Q: What does DFT-r2SCAN give for SnGeO₄ (I4₁md) (at 300 K)?
A: The single-grain lattice thermal conductivity κl (a axis, 100 nm grain) is 8.6 W m⁻¹ K⁻¹, the κL along b in a single 100 nm grain is 8.6 W m⁻¹ K⁻¹ and the c-axis lattice thermal conductivity of a single 100 nm grain is 13 W m⁻¹ K⁻¹.

Task: estimate the r²SCAN+rVV10 result for Mg₂Al₂Se₅ (P3̄m1) (at 300 K).
Answer: single-grain lattice thermal conductivity κl (a axis, 100 nm grain) 5.8 W m⁻¹ K⁻¹, κL along b in a single 100 nm grain 5.8 W m⁻¹ K⁻¹ and c-axis lattice thermal conductivity of a single 100 nm grain 0.52 W m⁻¹ K⁻¹